Calculated properties

1. SiO$_{2}$/4H-SiC (polar faces), Si atom (bonded to 3 C at 1.90 to 1.91 Å and 1 Si at 2.59 Å; 2.8 Å from the defect's centre; 0.5 Å into the 4H-SiC from the interface at the Si face (0001) of 4H-SiC) at an O vacancy with added 2 H (charge +2; 1.2 Å into the amorphous SiO2 from the interface at the Si face (0001) of 4H-SiC) in a stack: PBEsol ΔSCF on HSE06 geometries (remark: atoms' shifts narrowly missed their lab check; one small model of the interface; the passivant doesn't stay bonded at the defect; the frozen core made Si's shifts 12% too large in test molecules) Si 2p chemical shift relative to the same atom in the absence of the defect 0.56 eV, Si 2p core-level shift in the initial-state approximation, with respect to the same atom in the absence of the defect 0.97 eV, ΔE$_{B}$^final(Si 2p), screening term only, vs. the same atom without the defect -0.41 eV
2. hafnon (HfSiO$_{4}$), vacancy–titanium complex (Vac$_{\mathrm{O}}$–Ti$_{\mathrm{Hf}}$), charge 0, atom: Si with 3 O at 1.65 to 1.68 Å, 1.4 Å from the defect: HSE06 ΔSCF on r2SCAN geometries (remark: such values missed their lab check; the frozen core may make Si's shifts 10 to 20% too large) Si 2p core-level shift (CLS) referenced to the ideal bulk crystal -1.14 eV
3. amorphous SiO$_{2}$ sandwiched between Ru(0001) electrodes with 1.1 additional O atoms/nm², added Si atom (bonded to 9 Ru at 2.48 to 2.82 Å; in the electrode's outer plane) at Si on Ru's site (in the electrode's outer plane) in a stack: r2SCAN ΔSCF (remark: atoms' shifts narrowly missed their lab check; one small model of the interface; the shift's zero is unsure by a few tenths of an eV; the frozen core made Si's shifts 12% too large in test molecules) ΔBE(Si 2p) vs. the defect-free a-SiO$_{2}$ average at 3–5.5 Å from the metal -4.03 eV
4. zinc blende AlAs in F-43m, no. 216, hydrogen–silicon complex (H$_{\mathrm{i}}$–Si$_{\mathrm{Al}}$), charge 0, atom: Si with 1 H at 1.55 Å and 4 As at 2.39 to 2.84 Å, part of the defect: PBEsol ΔSCF on r2SCAN geometries (remark: such values missed their lab check; one k-point can split like atoms by about 0.3 eV; the frozen core may make Si's shifts 10 to 20% too large) Si 2p XPS chemical shift vs. Si on the Al site (q = +1) -0.73 eV
5. SiO$_{2}$/Si(110) stack, Si atom (bonded to 4 Si at 2.34 to 2.35 Å; 2.6 Å from the defect's centre; 8.7 Å into the Si from the interface) at interstitial H (charge -1; 8.4 Å into the Si from the interface) in a stack: PBEsol ΔSCF on HSE06 geometries (remark: atoms' shifts narrowly missed their lab check; one small model of the interface; the frozen core made Si's shifts 12% too large in test molecules) Si 2p chemical shift relative to the same atom in the absence of the defect -0.46 eV, Si 2p core-level shift in the initial-state approximation, with respect to the same atom in the absence of the defect -0.43 eV, ΔE$_{B}$^final(Si 2p), screening term only, vs. the same atom without the defect -0.03 eV
6. GaN/Si$_{3}$N$_{4}$ heterostructure formed on the polar surfaces of GaN, Si atom (bonded to 4 N at 1.70 to 1.87 Å; 3.1 Å from the defect's centre; 2.3 Å into the amorphous Si3N4 from the interface at the Ga face (0001) of GaN) at an N dangling bond (backed by two Si) (charge +1; 3.6 Å into the amorphous Si3N4 from the interface at the Ga face (0001) of GaN) in a stack: PBEsol ΔSCF on HSE06 geometries (remark: atoms' shifts narrowly missed their lab check; one small model of the interface; the frozen core made Si's shifts 12% too large in test molecules) Si 2p core-level shift with respect to the mean binding energy in the interior of a-Si$_{3}$N$_{4}$ without the defect 0.50 eV, Si 2p ΔBE (initial-state part, ref. mean BE inside a-Si$_{3}$N$_{4}$ without the defect) 0.54 eV, Si 2p CLS, screening part (ref. mean line inside defect-free a-Si$_{3}$N$_{4}$) -0.04 eV
7. 4H-SiC, fluorine–carbon complex (F$_{\mathrm{i}}$–C$_{\mathrm{i}}$), 4H polytype, charge -3, atom: Si with 5 C at 1.82 to 1.98 Å, 2.0 Å from the defect: PBEsol ΔSCF on r2SCAN geometries (remark: such values missed their lab check; the frozen core may make Si's shifts 10 to 20% too large) silicon 2p core-electron binding energy minus its value at the same site in the defect-free lattice -1.38 eV, Si 2p core-level shift with respect to the site-averaged pristine bulk value -1.36 eV
8. Si4O5N2 on Si(001), Si atom (bonded to 1 O at 1.62 Å, 1 F at 1.66 Å and 2 Si at 2.31 to 2.35 Å; bonded to the added F; 1.1 Å into the Si from the interface) at a regular Si-Si bond with added F (charge +1; 0.9 Å into the Si from the interface) in a stack: HSE06 ΔSCF (remark: atoms' shifts narrowly missed their lab check; one small model of the interface; the frozen core made Si's shifts 12% too large in test molecules) BE(Si 2p) − mean BE(Si 2p inside defect-free Si) 2.55 eV
9. fully strained Si$_{0.5}$Ge$_{0.5}$ on Si(001), Si atom (bonded to 1 H at 1.71 Å and 4 Si at 2.33 to 2.53 Å; bonded to the added H; 6.3 Å into the Si from the interface) at interstitial H (charge -1; 7.3 Å into the Si from the interface) in a stack: r2SCAN ΔSCF on HSE06 geometries (remark: atoms' shifts narrowly missed their lab check; one small model of the interface; the frozen core made Si's shifts 12% too large in test molecules; includes this model's interface dipole) Si 2p binding energy shift referenced to the average in the interior of defect-free Si$_{0.5}$Ge$_{0.5}$ -0.42 eV
10. SiO2 on Si3N4, Si atom (bonded to 3 N at 1.80 to 2.12 Å; 3.4 Å from the defect's centre; 6.3 Å into the amorphous Si3N4 from the other interface) at an N vacancy (charge -2; spin moment 1 μB; 4.6 Å into the amorphous Si3N4 from the interface) in a stack: r2SCAN ΔSCF on HSE06 geometries (remark: atoms' shifts narrowly missed their lab check; one small model of the interface; the mean of any spin-split line; atoms move off their sites; the frozen core made Si's shifts 12% too large in test molecules) Si 2p chemical shift relative to the same atom in the absence of the defect -2.64 eV
11. quartz-type GeO$_{2}$, silicon–hafnium complex (Si$_{\mathrm{Ge}}$–Hf$_{\mathrm{Ge}}$), charge 0, atom: Si with 4 O at 1.61 to 1.64 Å, part of the defect: HSE06 ΔSCF on r2SCAN geometries (remark: such values missed their lab check; the frozen core may make Si's shifts 10 to 20% too large) Si 2p XPS chemical shift vs. Si on the Ge site (q = 0) -0.27 eV
12. HfO$_{2}$/SiO$_{2}$/strained-Si$_{0.75}$Ge$_{0.25}$(001) stack (Si in-plane lattice parameter), Si atom (bonded to 1 O at 1.62 Å, 1 F at 1.64 Å and 2 Si at 2.34 to 2.38 Å; bonded to the added F; 0.4 Å into the Si0.75Ge0.25 from the Si0.75Ge0.25/SiO2 interface at the channel's upper face) at an O vacancy with added 2 F (charge 0; 0.2 Å into the Si0.75Ge0.25 from the Si0.75Ge0.25/SiO2 interface at the channel's upper face) in a stack: r2SCAN ΔSCF on HSE06 geometries (remark: atoms' shifts narrowly missed their lab check; one small model of the interface; the alloy is an ordered stand-in; the frozen core made Si's shifts 12% too large in test molecules) Si 2p chemical shift relative to the same atom in the absence of the defect 0.44 eV